Calculated properties

a mean-field microkinetic model on RPBE//rev-vdW-DF2 (worse than guessing on published processes) gives thermal ALD of MoSi₂ on Mo/Si-terminated tetragonal MoSi₂(110) from MoOCl₄, then SiH₃CH₃ (doses: 10 Pa for 2 s then 100 Pa for 10 s, with 5 s purges) (remark: this model missed its lab check; some by-products' volatility is assumed; no growth of MoSi2, with solid SiO2 favoured; that may be false, as this functional puts deposition too far uphill) a net areal density of Mo atoms added per cycle at 100 °C of 0.00 atoms/nm² and a net areal density of Si atoms added per cycle at 100 °C of 0.00 atoms/nm². a mean-field microkinetic model on RPBE//rev-vdW-DF2 (worse than guessing on published processes) gives thermal (plasma-free) ALD of Mo on Mo(321), Mo(C₆H₆)₂ + H₂O chemistry (doses: 10 Pa for 2 s then 100 Pa for 10 s, with 5 s purges) (remark: this model missed its lab check; every site acts as a step edge in the model; the precursor already loosens a ligand as it lands; the model has no sink for the precursor's carbon, so any that stays limits growth; saturation is unsure, as dense layers rebuild the surface; self-limited growth, with solid Mo2C favoured) a net areal density of Mo atoms added per cycle at 300 °C of 17 atoms/nm².